Formula & Space group & System & Method & Result & expt. \\
\hline
CaAl4O7 & C2/c & (110) surface, ending in O over Al, half a plane of O and Al, from the bulk band edges & r²SCAN & E$_{vac}$ − E$_{VBM}$ 8.86 eV & - \\
(010)-oriented orthorhombic LaFe$_{2}$Al$_{8}$ surface & Pbam & outermost layer Al, subsurface LaAl, Al, Al, Al, Fe, Fe, Al and 3 Al & r²SCAN & direction-averaged surface stress (tensile positive) 0.6 N/m & - \\
hexagonal zinc telluride & P6$_{3}$mc & Cu on the Zn site (CuZn) & r²SCAN+rVV10 with HSE06 band edges & (0/-) level relative to the valence band maximum 0.16 eV; (0/-) level's depth below the conduction band minimum 2.18 eV & ZnTe (F-43m): defect level above the valence band = 148 meV, or 0.148 eV (for Cu, acceptor), defect level above the valence band = 0.15 eV (for Cu, acceptor, Cu on Zn site) \\
(001)-oriented monoclinic Ca$_{2}$NiPtO$_{6}$ surface & C2/m & outermost layer a half layer of Ni, subsurface O, from the bulk band edges & r²SCAN & conduction band minimum below the vacuum level 4.88 eV & - \\